{"compound": "MnRuNiAl(110) surface", "space_group": "F-43m, #216", "system": "film thickness 6.2 Å", "method": "HSE06 hybrid DFT", "WF [eV]": 4.37}
{"compound": "In4P2AsSb", "space_group": "Pm, #6", "system": "Sb_In^{×} center (site 7 of 8), 32-atom cell, chemical potentials of the pure elements", "method": "HSE06 hybrid DFT", "remark": "doubtful: it includes the strain energy of another functional's geometry", "energy of formation [eV]": 2.18}
{"compound": "Fe2Al(110) surface", "space_group": "I41/amd, #141", "system": "film thickness 5.0 Å", "method": "r2SCAN+rVV10", "computed energy band gap [eV]": 0.00}
{"compound": "Hf3S2Te4", "space_group": "P3m1", "system": "I substituting for Te (site 1 of 4), 1 in 16", "method": "HSE06+D3(BJ)", "electronic density of states near the Fermi level (within about 0.4 eV) [states/eV per atom]": 0.189}
{"compound": "Rb4Hg2O", "space_group": "C2/m", "system": "(110) surface, 4.1 Å film", "method": "DFT-LDA", "computed energy band gap [eV]": 0.00}
{"compound": "VMoF6", "space_group": "R-3, #148", "system": "Va_V^{×} center, 32-atom simulation cell", "method": "DFT (PBEsol)", "net spin magnetisation per cell [μ_B]": 15, "maximum site-projected spin moment [μ_B]": 1.879}
{"compound": "LaAlWO6(11-20) surface", "space_group": "P312, #149", "system": "film thickness 10.1 Å", "method": "HISS+SOC", "computed energy band gap [eV]": 5.05}
{"compound": "Zr7SnNb2C4N6", "space_group": "Cm, #8", "system": "middle dopant pair", "method": "HSE06 hybrid DFT", "electronic density of states near the Fermi level (within about 0.4 eV) [states/eV per atom]": 0.211}
{"compound": "RbK2Bi", "space_group": "Fm-3m, #225", "method": "DFT-LDA", "computed energy gap between occupied and unoccupied states [eV]": 0.115}
{"compound": "Mo2RuTe4(010) surface", "space_group": "P-1, #2", "system": "film thickness 13.9 Å", "method": "HSE06 hybrid DFT", "IP [eV]": 5.01}
{"compound": "Sr2MgPt4Ga3", "space_group": "P-4m2", "system": "neutral Ga vacancy (8-fold site), 40-atom cell", "method": "DFT (PBEsol)", "electronic density of states near the Fermi level (within about 0.4 eV) [states/eV per atom]": 0.409}
{"compound": "Sc4Te3Se", "space_group": "C2/m, #12", "method": "r2SCAN meta-GGA", "ΔHf [eV per atom]": -1.42}
{"compound": "WCr2", "space_group": "Fd-3m", "system": "Ti substituting for Cr, 1 in 16", "method": "DFT (PBEsol)", "electronic density of states near the Fermi level (within about 0.4 eV) [states/eV per atom]": 1.252}
{"compound": "Ca2ScAg3", "space_group": "P4/mmm, #123", "system": "Cd_Ag center (14-fold site), on 1 of 12 sublattice sites", "method": "MS-PBEl", "remark": "doubtful: it includes the strain energy of another functional's geometry", "energy of substitution [eV]": 0.01}
{"compound": "Ta3Pd2", "space_group": "I4/mmm, #139", "method": "r2SCAN meta-GGA", "electronic density of states near the Fermi level (within about 0.4 eV) [states/eV per atom]": 0.687}
{"compound": "PtZn2Al", "space_group": "P63/mmc", "system": "Si substituting for Al, 1 in 8", "method": "r2SCAN+SOC", "electronic density of states near the Fermi level (within about 0.4 eV) [states/eV per atom]": 0.193}
{"compound": "Mg2ScTi3S8", "space_group": "R-3m, #166", "system": "N_S center (next to 1 Mg and 3 Ti), on 1 of 16 sublattice sites", "method": "mBEEF", "remark": "doubtful: the average over energy may be far from the value at the Fermi level itself, and can even change the other way", "electronic density of states near the Fermi level (within about 0.4 eV) [states/eV per atom]": 0.590}
{"compound": "La2Zn5Al3", "space_group": "P-4m2", "method": "r2SCAN+SOC", "electronic density of states near the Fermi level (within about 0.4 eV) [states/eV per atom]": 0.415}
{"compound": "ZrFeSb(11-20) surface", "space_group": "P63mc, #186", "system": "film thickness 6.5 Å", "method": "DFT (PBEsol)", "γ_surf [J m⁻²]": 1.75}
{"compound": "Pd5SnP", "space_group": "P4/mmm, #123", "system": "Ge_Sn center, on 1 of 4 sublattice sites", "method": "r2SCAN+SOC", "electronic density of states near the Fermi level (within about 0.4 eV) [states/eV per atom]": 0.393}
{"compound": "Zr6C5", "space_group": "C2/m, #12", "system": "Va_C^{×} center (site 1 of 3), 33-atom simulation cell", "method": "DFT (PBEsol)", "electronic density of states near the Fermi level (within about 0.4 eV) [states/eV per atom]": 0.334}
{"compound": "Ba2ScTaO6", "space_group": "P4/mmm, #123", "system": "Va_Ba^{×} center, 30-atom simulation cell", "method": "r2SCAN meta-GGA", "mean radial shift ⟨Δr⟩ of the defect's first neighbours (negative if inward) [Å]": 0.071, "largest displacement magnitude among host-lattice atoms [Å]": 0.145}
{"compound": "Co4InSn4Pb3", "space_group": "Amm2, #38", "method": "SevenNet-l3i5 (machine-learned potential)", "bulk modulus [GPa]": 84}
{"compound": "WPt8", "space_group": "I4/mmm, #139", "method": "r2SCAN meta-GGA", "cell length a [Å]": 8.395, "c lattice constant [Å]": 3.914, "ρ_calc [g cm⁻³]": 21.01, "mean NN distance [Å]": 2.730, "mean interatomic distance between platinum and its 12 nearest neighbouring atoms [Å]": 2.794}